Calculated properties

[G0W0@ωB97X-D3(BJ)//ωB97X-D3(BJ)] gaseous HfEt(NMe2), name: (dimethylamido)(ethyl)hafnium (remark: not checked against measurements; the spin-orbit correction may lower a closed shell slightly too much): vertical ionization energy from occupied level 13 (counted from the HOMO, degenerate levels as one) = 19.6 eV, vertical ionization energy from occupied level 14 (counted from the HOMO, degenerate levels as one) = 20.1 eV, vertical ionization energy from occupied level 15 (counted from the HOMO, degenerate levels as one) = 23.0 eV, vertical ionization energy from occupied level 16 (counted from the HOMO, degenerate levels as one) = 23.5 eV, vertical ionization energy from occupied level 17 (counted from the HOMO, degenerate levels as one) = 27.3 eV
[r2SCAN+rVV10] hydroxylated bixbyite In2O3(111), with 3.4 bridging OH per nm², reaction O-H* + SiH2Cl2 → O-SiH2Cl* + HCl (first ligand exchange), 1.78 nm² cell (remark: not checked against measurements): ΔE_rxn (separated reactants → separated products, best site found) = -0.70 eV
[r2SCAN+rVV10//rev-vdW-DF2] the reaction SiCl4* → SiCl3* + Cl* on Si-terminated Mo3Si(110) precovered with 11.8 N per nm², 1.35 nm² cell (remark: the same calculation in rev-vdW-DF2 missed its lab check on clean surfaces' barriers; the surface itself rearranges; the layer rearranges into a higher form than its reference, and a lower one may exist; the layer rearranges into a lower form than its reference; the layer has a lower arrangement that the search missed; counts from the reactant's rearranged layer; may include a further rebuilding of the surface): Ea,rev (from separately adsorbed products) = 2.38 eV
[RPBE on rescaled r2SCAN geometries] excess carbon atom in a-TaC, one simulation cell, preferred (lowest-energy) site, with Ta at 2.04, 2.11, 2.23, 2.25, 2.28 Å, ZPE neglected (remark: not checked against measurements; a learned potential made the glass): heat of solution per atom at the most favorable site, relative to diamond = -0.03 eV
[DFT (r2SCAN)] HfZrO4 (hafnium zirconate) (Pc, #7), complex of magnesium on the hafnium site and the oxygen vacancy (MgHf–VO), O site, 2 Hf + 1 Zr neighbours at a mean 2.11 Å, net moment 1 μB at charge -1 and 0 μB at charge -2, metastable form at charge -2 (remark: this method missed its lab check): (-1/-2) double acceptor level above the valence band = 4.01 eV, (-1/-2) double acceptor level below the conduction band = 0.45 eV
[HISS + one-dimensional multiphonon theory with HSE06 coupling] alpha-quartz silicon(IV) oxide, complex of phosphorus on the silicon site and an oxygen interstitial (P_Si–O_i), N↑ − N↓ equivalent to 0 μB at q = +1 and 1 μB at q = 0, higher-lying local minimum at q = 0 (remark: a lower electronic state was found; one vibration describes it poorly; from an extrapolated curve; such values missed their lab check badly, and real capture can be far faster): σn(T = 300 K) for direct multiphonon capture of an electron at a defect of charge +1 = 1.9e-14 cm²
[RPBE//r2SCAN+rVV10] previously adsorbate-free (110) face of rutile-structure SnO2 in which 2 fluorine atoms take the place of each of 7.0 oxygen atoms per nm², 1.29 nm² surface cell (remark: a rebuilt layer, which a real surface needn't reach; sensitive to the slab's thickness): change in vacuum level on surface modification, aligned to the potential in the slab interior = 2.08 eV
[ωB97X-D3(BJ)] product complex (PC) for the abstraction TaI5(g) + GeH3(g) → TaI4(g) + GeH3I(g), in the doublet electronic state: entropy with respect to the infinitely separated reactants (298 K, 1 bar) = -137.3 J/(mol K), Hirshfeld charge of the first reactant fragment = -0.16 e, fragment spin population of reactant 1 = 0.99
[r2SCAN+rVV10 with HSE06 band edges] clausthalite (lead monoselenide), ruthenium on the lead site (RuPb) (remark: such peaks were too low in GaN; this method missed its lab check on levels): luminescence peak if a centre of charge 0 captures a hole radiatively = 0.35 eV
[PBEsol on HSE06 geometries] diamond cubic elemental silicon, complex of gold at a substitutional site and indium at a substitutional site (AuSi–InSi), charge 0, spin 1, about C3v symmetry, nucleus: Si with 4 Si at 2.35 to 2.36 Å, 7.73 Å from the atom with the most spin, mean of 6 alike (remark: the ground state is unsure; the isotropic part lacks core polarization): isotropic hyperfine constant a(²⁹Si) = -2.83 MHz, anisotropic part b of the silicon-29 hyperfine interaction (where A∥ = a + 2b) = -0.93 MHz
[HSE06 on r2SCAN geometries] amorphous 2:3:1 indium-gallium-zinc oxide, In atom (neighbours O at 2.08, 2.08, 2.12, 2.16 and 2.23 Å; nearest metal Ga at 3.08 Å; 2.07 Å from the defect) at an O vacancy (charge +2; the missing O was bonded to 2 In and 1 Ga; nearest metals In at 2.1 Å, In at 2.4 Å, Ga at 2.8 Å, Ga at 3.1 Å and Zn at 3.3 Å) (remark: such values missed their lab check, which had only other elements; a learned potential made the glass; includes a lasting rearrangement of the glass; the sign means little, as η is near 1): ¹¹⁵In NQCC (C_Q) = 211 MHz, quadrupole asymmetry parameter η = 0.93
[HSE06 ΔSCF on r2SCAN+rVV10 geometries] fluorinated monoclinic HfO2(001), with 7.6 bridging F per nm², surface O atom (bonded to 2 Hf, and to B of the adsorbate; 0.2 Å below the adsorbate-free surface's top heavy atom) beside reacted B2H6 (rearranged), coverage 0.95 per nm² (remark: its lab check passed, but had no case like this; one of several forms of this termination; the surface is metastable, as it has a lower form; other products may be lower): binding energy Eb of the oxygen 1s level with respect to the vacuum level of the surface without adsorbates (calibrated to one measured line) = 537.06 eV, O 1s binding energy shift relative to the substrate peak = 0.58 eV